DFT results

At the hybrid DFT (HSE06) level, K$_{2}$CuBi (space group Cmcm) shows a transverse wave speed c$_{T}$ in a polycrystalline solid of 1.386 km/s and a θ$_{D}$ from elastic constants of 141.1 K.
According to SevenNet-0 (machine-learned potential), Ca2ThTe2S2 (space group Cmmm) has a transverse wave speed c$_{T}$ in a polycrystalline solid of 1.824 km/s and a θ$_{D}$ from elastic constants of 192.4 K.
At the MACE-MPA-0 (machine-learned potential) level, CaCdBi$_{2}$S$_{4}$Br$_{2}$ (space group C2/m) shows a transverse wave speed c$_{T}$ in a polycrystalline solid of 1.756 km/s and a θ$_{D}$ from elastic constants of 193.8 K.
According to PET-OMat-S (machine-learned potential), Cs$_{2}$Ac$_{2}$SeS$_{3}$ (space group Pm) has a transverse wave speed c$_{T}$ in a polycrystalline solid of 1.865 km/s and a θ$_{D}$ from elastic constants of 186.2 K.
According to DFT (PBEsol), TiNbCo$_{6}$ (space group P4/mmm) has a transverse wave speed c$_{T}$ in a polycrystalline solid of 3.272 km/s and a θ$_{D}$ from elastic constants of 482.1 K.
At the hybrid DFT (HSE06) level, Zr$_{4}$Si$_{3}$Ge$_{5}$ (space group Cm) shows a transverse wave speed c$_{T}$ in a polycrystalline solid of 3.796 km/s and a θ$_{D}$ from elastic constants of 480.9 K.
At the SevenNet-0 (machine-learned potential) level, MgCdPbSiPAs3 (space group P1) shows a transverse wave speed c$_{T}$ in a polycrystalline solid of 1.466 km/s and a θ$_{D}$ from elastic constants of 164.4 K.
According to PET-OMAD-S (machine-learned potential), GaInNAs (space group Pmn21) has a transverse wave speed c$_{T}$ in a polycrystalline solid of 2.728 km/s and a θ$_{D}$ from elastic constants of 341.4 K.